DFT results

## reaction Al(dmap)(CH3)2* → Al(CH3)2* + dmap* on Al/Ni-terminated NiAl(110) precovered with 2.4 dmap per nm², 1.64 nm² cell, dmap: 1-dimethylamino-2-propoxide
harmonic transition-state theory on optB88-vdW//rev-vdW-DF2 results
remark: the same calculation in rev-vdW-DF2 missed its lab check on clean surfaces' barriers; the layer has a lower arrangement that the search missed; the layer rearranges into a higher form than its reference, and a lower one may exist; may be too fast, as any rise to the separated fragments isn't counted
log10(k_1/s⁻¹), forward step, T = 200 °C: -7.0
log10(k_1/s⁻¹), forward step, T = 300 °C: -3.8
log10(k_1/s⁻¹), forward step, T = 400 °C: -1.6
log10 of the reactive sticking probability at 300 °C, assuming no blocking by the layer: -15.3